HSE06+D3 gives C₃H₁₂GaN (R3m) a calculated direct band gap of 7.011 eV.